[DFT-PBEsol] ZrPd2Zn2(101) surface (P4/mbm, No. 127), film thickness 10.6 Å: average DOS within approximately ±0.2 eV of the Fermi level = 0.643 states/eV per atom
[vdW-DF-C09] RuCuAl2 (Fm-3m, No. 225): average DOS within approximately ±0.2 eV of the Fermi level = 0.400 states/eV per atom, average band velocity magnitude at E_F = 6.890 10⁵ m/s
[TM] HfNb2Mo(110) surface (P4/mmm, No. 123), film thickness 9.1 Å: average DOS within approximately ±0.2 eV of the Fermi level = 0.965 states/eV per atom
[HSEsol] Ca2PtPd (Fm-3m), (110) surface, 9.7 Å film (remark: doubtful): average DOS within approximately ±0.2 eV of the Fermi level = 0.312 states/eV per atom
[DFT-PBEsol] SrMg2Y(110) surface (P4/mmm, No. 123), film thickness 5.6 Å: average DOS within approximately ±0.2 eV of the Fermi level = 1.162 states/eV per atom
[DFT-r2SCAN] CaSc2Pt3(110) surface (P4/mmm, No. 123), film thickness 9.2 Å (remark: doubtful): average DOS within approximately ±0.2 eV of the Fermi level = 0.493 states/eV per atom
[HISS] HfZrCS (R3m), (11-20) surface, 6.7 Å film: average DOS within approximately ±0.2 eV of the Fermi level = 0.314 states/eV per atom
[DFT-HSE06] HfAgCuIn (F-43m, No. 216): average DOS within approximately ±0.2 eV of the Fermi level = 0.280 states/eV per atom, average band velocity magnitude at E_F = 8.686 10⁵ m/s
[r²SCAN+SOC] Ta5Mo4Pt (P4/mmm), (110) surface, 4.6 Å film: average DOS within approximately ±0.2 eV of the Fermi level = 1.003 states/eV per atom
[DFT-HSE06] Sc2TiZn3(110) surface (P4/mmm, No. 123), film thickness 4.6 Å: average DOS within approximately ±0.2 eV of the Fermi level = 0.634 states/eV per atom
[DFT-PBEsol] Sr2MgAu, slab cut parallel to the (110) plane, slab thickness of about 8 Å, indexed in the ordered cell, Au atoms nearest the surface replaced with Pt (remark: doubtful): average DOS within approximately ±0.2 eV of the Fermi level = 0.707 states/eV per atom
[DFT-HSE06] Fe2PtNi4(010) surface (Cm, No. 8), film thickness 6.4 Å: average DOS within approximately ±0.2 eV of the Fermi level = 0.207 states/eV per atom, spin polarization near E_F = 16.49 %, largest single-site spin moment (m_max) = 3.446 Bohr magnetons
[r²SCAN+D3(BJ)] Sc5AuCu4(110) surface (P4/mmm, No. 123), film thickness 9.2 Å: average DOS within approximately ±0.2 eV of the Fermi level = 0.888 states/eV per atom
[DFT-PBEsol] LaPdSb2(100) surface (P4/nmm, No. 129), film thickness 9.0 Å: average DOS within approximately ±0.2 eV of the Fermi level = 0.709 states/eV per atom
[DFT-r2SCAN] Pt4B (R-3m, No. 166): average DOS within approximately ±0.2 eV of the Fermi level = 0.598 states/eV per atom
[DFT-PBEsol] CoRh2Te4, (001) film, about 12 Å thick (on the ordered crystal's own axes), with Se for the outermost Te: average DOS within approximately ±0.2 eV of the Fermi level = 0.756 states/eV per atom
[DFT-HSE06] Zr3O(10-10) surface (R-3c, No. 167), film thickness 8.1 Å: average DOS within approximately ±0.2 eV of the Fermi level = 0.362 states/eV per atom
[DFT-PBEsol] Ti6O (Cmmm), (010) surface, 8.1 Å film: average DOS within approximately ±0.2 eV of the Fermi level = 1.438 states/eV per atom
[HISS+SOC] Nb2Co (I4/mcm, No. 140): average DOS within approximately ±0.2 eV of the Fermi level = 0.601 states/eV per atom
[DFT-HSE06] Au3In, slab cut parallel to the (001) plane, ≈10 Å thick, In → Sb substitution at the outermost In sites (remark: doubtful): average DOS within approximately ±0.2 eV of the Fermi level = 0.264 states/eV per atom
[DFT (LDA)] CaPtCuGa2 (I-4m2, No. 119): average DOS within approximately ±0.2 eV of the Fermi level = 0.497 states/eV per atom
[DFT-HSE06] Co3PtNi2, slab cut parallel to the (001) plane, ≈10 Å thick, Co → Fe substitution at the outermost Co sites (remark: doubtful: the run may have ended in a false, metastable or unconverged electronic or spin state): average DOS within approximately ±0.2 eV of the Fermi level = 0.284 states/eV per atom, spin polarization near E_F = -25.13 %, largest single-site spin moment (m_max) = 3.441 Bohr magnetons
[DFT-r2SCAN] BaCu2P2(101) surface (I4/mmm, No. 139), film thickness 11.3 Å: average DOS within approximately ±0.2 eV of the Fermi level = 0.535 states/eV per atom
[DFT-HSE06] Ti3PN(110) surface (Cmcm, No. 63), film thickness 9.1 Å: average DOS within approximately ±0.2 eV of the Fermi level = 0.446 states/eV per atom
[DFT-PBEsol] PtZn3(100) surface (I4/mmm, No. 139), film thickness 5.7 Å (remark: doubtful): average DOS within approximately ±0.2 eV of the Fermi level = 0.290 states/eV per atom
[WC] Pt2CuIn4(11-20) surface (R-3m, No. 166), film thickness 10.7 Å: average DOS within approximately ±0.2 eV of the Fermi level = 0.474 states/eV per atom
[DFT-HSE06] Zr2TiGa2(101) surface (P4/mbm, No. 127), film thickness 11.6 Å: average DOS within approximately ±0.2 eV of the Fermi level = 0.433 states/eV per atom, spin polarization near E_F = -2.15 %, largest single-site spin moment (m_max) = 1.453 Bohr magnetons
[DFT-HSE06] InSnBi(11-20) surface (P3m1, No. 156), film thickness 8.5 Å (remark: doubtful): average DOS within approximately ±0.2 eV of the Fermi level = 0.426 states/eV per atom
[DFT (LDA)] Mg2ZrRh(100) surface (I4/mmm, No. 139), film thickness 10.7 Å: average DOS within approximately ±0.2 eV of the Fermi level = 0.746 states/eV per atom
[DFT-PBEsol] Ni3Sn2Sb2 (Cm), (010) surface, 6.0 Å film: average DOS within approximately ±0.2 eV of the Fermi level = 0.611 states/eV per atom
[SOGGA] ScPd5Zn4 (P4/mmm, No. 123): average DOS within approximately ±0.2 eV of the Fermi level = 0.337 states/eV per atom
[DFT-PBEsol] Ti5Ru6Al (Immm), (001) surface, 19.3 Å film: average DOS within approximately ±0.2 eV of the Fermi level = 0.425 states/eV per atom